[DFT (PBEsol)] (100) VIr8 surface [I4/mmm], 8.1 Å film: electronic density of states near the Fermi level (within about 0.2 eV) = 1.084 states/eV per atom
[r2SCAN-L] BaPd2P4 [I4/mmm]: electronic density of states near the Fermi level (within about 0.2 eV) = 0.268 states/eV per atom
[r2SCAN meta-GGA] CoSe [R-3m], sheet, 4 layers: electronic density of states near the Fermi level (within about 0.2 eV) = 0.876 states/eV per atom
[HSE06 hybrid DFT] (110) SrCuGe surface [I4_1md], 7.6 Å film: electronic density of states near the Fermi level (within about 0.2 eV) = 0.522 states/eV per atom
[r2SCAN meta-GGA] (001) Sn2HgBi2 surface [P-1], 11.5 Å film: electronic density of states near the Fermi level (within about 0.2 eV) = 0.468 states/eV per atom
[DFT (PBEsol)] YPdAs, (100) film, about 14 Å thick (on the ordered crystal's own axes), with Lu for the outermost Y: electronic density of states near the Fermi level (within about 0.2 eV) = 0.284 states/eV per atom
[rVV10] AgP2F12 [P-1], sheet, 2 layers (remark: doubtful: the average over energy may be far from the value at the Fermi level itself, and can even change the other way): electronic density of states near the Fermi level (within about 0.2 eV) = 0.370 states/eV per atom
[r2SCAN meta-GGA] (010) BaCu2Al surface [Pmmn], 6.9 Å film (remark: doubtful): electronic density of states near the Fermi level (within about 0.2 eV) = 0.751 states/eV per atom
[DFT (PBEsol)] IrRh2CoAl4 [R-3m]: electronic density of states near the Fermi level (within about 0.2 eV) = 0.394 states/eV per atom, Hill-averaged shear modulus GH = 108.9 GPa, Hill Young's modulus EH = 279.6 GPa, elastic stiffness coefficient c11 = 373.2 GPa, elastic stiffness coefficient c12 = 142.8 GPa, elastic stiffness coefficient c13 = 128.0 GPa
[DFT (PBEsol)] (110) Hf2ZrCo3 surface [P4/mmm], 8.8 Å film: electronic density of states near the Fermi level (within about 0.2 eV) = 0.734 states/eV per atom, spin polarization near the Fermi level = -1.24 %
[DFT-LDA] Ta4Ga2C, (100) film, about 7 Å thick (on the ordered crystal's own axes): electronic density of states near the Fermi level (within about 0.2 eV) = 0.685 states/eV per atom
[r2SCAN meta-GGA] (001) Sc2As surface [P4/nmm], 7.4 Å film: electronic density of states near the Fermi level (within about 0.2 eV) = 0.931 states/eV per atom